At the DFT (PBEsol) level, barium-site rubidium in BaTeSe<sub>2</sub> in P4mm, no. 99 (site fraction 1/8) shows a substitution energy of 2.08 eV.

According to PBEsol+D3(BJ), magnesium-site gold in Ca<sub>2</sub>MgSi<sub>2</sub>O<sub>7</sub> in P-42<sub>1</sub>m, no. 113 (site fraction 1/4) (remark: doubtful: it includes the strain energy of another functional's geometry) has a substitution energy of 8.18 eV.

At the DFT-LDA level, tellurium-site iodine in W<sub>3</sub>MoSe<sub>6</sub>Te<sub>2</sub> in Pmm2, no. 25 (site fraction 1/4) (remark: doubtful: it includes the strain energy of another functional's geometry) shows a substitution energy of 0.67 eV.

At the DFT (PBEsol) level, tungsten-site tantalum (site 1 of 2) in Ca<sub>3</sub>WO<sub>6</sub> in R-3, no. 148 (site fraction 1/4) shows a substitution energy of 0.24 eV.

According to DFT (r2SCAN), ruthenium-site platinum in MgRuFeP<sub>2</sub> in I-4m2, no. 119 (site fraction 1/5) has a substitution energy of 0.48 eV.

According to DFT (r2SCAN), Mn substituting for Fe in FeCo2AlC in P2/m (1 in 6) has a substitution energy of -0.23 eV.

According to DFT (r2SCAN), germanium-site aluminum in Mn<sub>2</sub>CoGe in F-43m, no. 216 (site fraction 1/8) (remark: doubtful: the run may have ended in a false, metastable or unconverged electronic or spin state) has a substitution energy of -0.81 eV.

According to DFT (PBEsol), ruthenium-site cobalt in Mg<sub>2</sub>RuGa in P6<sub>3</sub>/mmc, no. 194 (site fraction 1/8) has a substitution energy of 0.32 eV.

According to DFT (r2SCAN), manganese-site antimony in L21 MnCo<sub>2</sub>Ge (site fraction 1/8) has a substitution energy of 2.48 eV.

At the hybrid DFT (HSE06) level, La substituting for Ce in CsCeCuS3 in Cmcm (1 in 6) (remark: doubtful: it includes the strain energy of another functional's geometry) shows a substitution energy of 1.56 eV.

At the hybrid DFT (HSE06) level, lead-site indium in La<sub>3</sub>PbC in R-3m, no. 166 (site fraction 1/7) (remark: doubtful: it includes the strain energy of another functional's geometry) shows a substitution energy of 0.39 eV.

At the DFT (r2SCAN) level, tantalum-site zirconium in L12 TaRh<sub>3</sub> (site fraction 1/8) shows a substitution energy of -0.55 eV.